Simulation summary

We ran r2SCAN+rVV10 on ZnTe(110) on top of InGaAs$_2$(100) [zincblende (110)] and found that its work of separation is 1.18 J/m^2, its closest atomic contact across the interface is 2.40 angstrom and its interfacial dipole is -0.103 eV.

We ran r2SCAN+rVV10 with HSE06 band edges on InS(010)/InGaZnO$_4$(11$\bar{2}$0) and found that its valence band offset ΔE$_v$ (positive if lower in InGaZnO$_4$) is 2.29 eV and its conduction band offset ΔE$_c$ (positive if lower in InGaZnO$_4$) is 1.19 eV.

We ran r2SCAN+rVV10 with HSE06 band edges on Rb$_2$PtS$_2$(001)/CaSb$_2$O$_6$(10$\bar{1}$2) and found that its valence band offset ΔE$_v$ (positive if lower in CaSb$_2$O$_6$) is 3.44 eV and its conduction band offset ΔE$_c$ (positive if lower in CaSb$_2$O$_6$) is 1.05 eV.

When CdBeS2 (I-42d) is calculated with derived from HSE06 and from an estimate of the branch point (r2SCAN), the shifted charge neutrality level (CNL) above the VBM is 1.912 eV.